| Compound | Symmetry | System | Theory | Remark | Result | measured |
|---|---|---|---|---|---|---|
| Eu3Pd3ZnAs4 | Pmmm | - | r²SCAN | - | largest atom-resolved magnetic moment 6.77 μB; magnetization 0.00 T; unsigned degree of spin polarisation at EF 0.00 %; magnetic energy difference ΔE = E_other − EFM (lowest-energy other order) -5 meV per magnetic atom | - |
| NdCo2Ga5 | Immm | - | r²SCAN | 4f moments left out | magnetic moment per atom 0.00 μB/atom | - |
| MgSiAsP | Cc | - | r²SCAN | - | volume per atom 22.1 Å^3/atom | - |
| Ba2Zn(PO4)2 | C2/m | (001) surface | r²SCAN | - | ionisation energy 5.90 eV | - |
| Th5Ni6 | Cmmm | - | r²SCAN | - | rigidity modulus 22 GPa; Young modulus 61 GPa | - |
| SrNiPdBi2 | P2_1/m | (100) slab, nonmagnetic calculation | r²SCAN | - | E_vac − EF 3.84 eV | - |
| Ti2ZnGa3 | Cmmm | (151) slab | r²SCAN | - | surface formation energy 1.59 J m-2 | - |
| orthorhombic FeS2 | - | (210) slab, nonmagnetic calculation | r²SCAN | - | surface formation energy 1.51 J m-2 | - |
| BaNiO2 | Cmcm | - | r²SCAN | - | ε∞ (r2SCAN) 5.18 | - |
| GdMn2 | R-3m | - | r²SCAN | - | crystallographic density Dx 7.47 g/cm^3; E_compound − E_competing phases 42 meV per atom; energy of cohesion 3.52 eV/atom; electronic density of states at the Fermi level N(EF) 0.90 per eV per atom | - |
| CuFeO3 | R-3 | - | HSE | - | volume per atom 9.7 Å^3/atom | - |
| MgAl2SiN4 | I-42m | - | r²SCAN | - | rigidity modulus 120 GPa; Young modulus 301 GPa | - |
| chalcopyrite NaPN2 | I-42d | - | AFQMC on cohesion (with the RPA's size correction) | - | E_coh (AFQMC) 4.34 eV/atom; ratio of the correlation contribution to the total cohesive energy 48 % | - |
| pyrochlore Lu2V2O7 | - | - | r2SCANh | - | band gap calculated with the r2SCANh hybrid functional 1.28 eV; Eg,dir − Eg (r2SCANh) 0.33 eV | - |
| DyFe2Al10 | Cmcm | - | r²SCAN | - | crystallographic density Dx 4.55 g/cm^3; E_compound − E_competing phases -16 meV per atom; electronic density of states at the Fermi level N(EF) 0.28 per eV per atom | - |
| tetragonal spinel CuCr2O4 | - | - | r2SCAN+U | - | ΔHf -1.92 eV/atom | formation enthalpy = -1293.3 kJ/mol (tetragonal, 298 K) |